Simulation summary

Formula & Space group & Case & Theory & Remark & Result \\
\hline
HfSe2 & - & sheet, two layers, parallel, Se over Se & LDA (VWN) & - & calculated band gap 0.3 eV \\
VSnSe4 & P2/m & - & PBE+D3(BJ) & - & density of states within about 0.4 eV of the Fermi level 0.588 states/eV per atom; spin polarisation near the Fermi level 37.68 %; largest spin moment on one atom 0.889 μB \\
cubic CsRbSnCl$_{6}$ & F$\bar{4}$3m & (1+1) SL & PBE & doubtful & hole mass (harmonic mean over directions) 1.954 m_e \\
CdHgZn2Se2Te2 & Pm & 1 + 1 superlattice & r2SCAN & - & mean electron effective mass 0.07 electron masses \\
Hf2SeTe3 & P3m1 & - & r2SCAN & doubtful: it includes the strain energy of another functional's geometry & formation energy -1.1 eV per atom \\
monoclinic Au$_{3}$CuSn$_{4}$ & P2/m & - & PET-OMAD-S (machine-learned potential) & - & volume 21 Å³ per atom \\
Nb2TiMoN4 & P-3m1 & 2 + 2 superlattice & PBEsol & - & formation energy -1.4 eV per atom \\
tetragonal ordered Cs$_{0.5}$K$_{0.5}$AlF$_{4}$ & P$\bar{4}$m2 & (1+1) SL & r2SCAN & - & formation energy -3.5 eV per atom \\